Simulation summary

formula, space group, case, functional, remark, surface energy per unit area [J m-2]
B2 CoFe, Pm-3m, "(110) surface, 7.9 Å film", DFT (PBEsol), -, 2.63
PdAs₂, C2/c, "(001) face, 5.3 Å film", DFT (PBE), doubtful: it includes the strain energy of another functional's geometry, 0.91